DFT results

According to DFT (PBE), PdPtGeSi (#6) (at 5 GPa) has an electronic density of states at the Fermi level N(EF) of 0.249 states/eV per atom. According to DFT (PBEsol), TiSiO4 (#65) has a hole effective mass mh* harmonically averaged over directions of 1.768 m_e, a G_Hill of 149.6 GPa and an isotropic Young's modulus in the Voigt–Reuss–Hill (VRH) scheme of 375.9 GPa. According to DFT (r2SCAN), TiNbCo6 (P4/mmm) (-1.5% biaxial strain in the (001) plane) has an electronic density of states near the Fermi level (within about 0.2 eV) of 0.786 states/eV per atom, an elastic strain energy of 6.533 meV per atom and a mean in-plane stress σ∥ (positive = tensile) of -5.964 GPa. According to RPBE, ordered Ta0.5Nb0.5C (#174) (at 7.5 GPa) has an average volume per atom of 12 A^3/atom.